DFT results

NbO6Sr2Zr [P2_1/c] was studied in r2SCAN, where its Fermi velocity (RMS average) equals 3.50 10⁵ m/s, its plasma frequency ω_p along a equals 2.18 eV, its ħω_p,b equals 2.71 eV and its ħω_p,c equals 2.42 eV.
Ti3Nb3W2O16 [C2] was studied in r2SCAN, where its smallest principal plasma frequency ħω_p equals 0.52 eV, its principal plasma energy ratio ħω_p,mid/ħω_p,max equals 0.20, its flat-surface solar absorptance equals 70 %, its luminous transmittance in daylight (10 nm film) equals 74 %, its negative of the ratio of the real to the imaginary part of the permittivity at 633 nm equals 0.00 and its 633 nm reflectivity equals 16 %.
O9Sm2Zr3 [P-1] was studied in r2SCAN (remark: 4f moments left out), where its magnetic moment equals 0.0 Bohr magnetons per atom.
Within r2SCAN, the Si2V (100) surface [Fddd] is found to have a γ_surf of 2.1 J/m2.
B4Y [P4/mbm] was studied in Meep, on r²SCAN, where its wire-grid polarizer extinction ratio at 365 nm equals 17.7 dB and its wire-grid polarizer transmittance at 365 nm equals 69 %.
Within DD-r²SCANH with spin-orbit coupling, BiNa3Se3 [R3c] is found to have a lowest direct band-to-band transition energy minus band gap in DD-r2SCANH of 0.10 eV.
GeHfSi [Cmcm] (spin-orbit: if heavy) was studied in the bands' velocities (r²SCAN, with PBEsol's spin-orbit correction), where its plasma energy ħω_p calculated with r2SCAN, including any SOC shift equals 3.94 eV.
Within r2SCAN, Cu7O8 [Immm] is found to have a cell volume per atom of 12 Å³/atom.
Ba3O6Te [Cc] was studied in an optimally tuned hybrid (PBE-based), where its optimally tuned α_SR equals 24.6 % and its position variance ⟨r²⟩ − ⟨r⟩² of the tuning Wannier function equals 1.67 Å².
Within Boltzmann equation in the hybrid HSE06, BaCsO20Rb5Si8 [Pm] (temperature: 300) is found to have a mean phonon thermal conductivity at 300 K from Boltzmann transport with the HSE06 hybrid functional of 0.47 W/m-K, a κ_L along the lowest-κ direction at 300 K (HSE06, BTE) of 0.43 W/m-K, a ratio of largest to smallest principal lattice thermal conductivity at 300 K from the phonon Boltzmann equation at the HSE06 level of 1.21, a mean relative phonon linewidth at 300 K (BTE, HSE06) of 7.80 % and an off-diagonal share of the lattice thermal conductivity at 300 K in an HSE06 BTE calculation of 64.00 %.
Within r2SCAN, the BiF4K (013) surface [Pnma] is found to have a γ_surf of 0.5 J/m2.
AlB4Cr4 [Immm] (spin-orbit: if heavy) was studied in r2SCAN, where its ρ_ph(300 K) along the best-conducting direction (r2SCAN, SOC-corrected where applicable) equals 16.14 μΩ cm, its ρ_max/ρ_min over directions (r2SCAN, SOC-corrected where applicable) equals 11.25, its phonon-limited resistivity at 77 K from the Ziman formula (r2SCAN, including any spin-orbit correction) equals 1.31 μΩ cm, its temperature coefficient of the phonon-limited resistivity at 300 K (r2SCAN, with any spin-orbit correction) equals 0.458 % per K, its Drude relaxation time at 300 K (r2SCAN, with any spin-orbit correction) equals 25.4 fs and its plasma energy ħω_p calculated with r2SCAN, including any SOC shift equals 2.68 eV.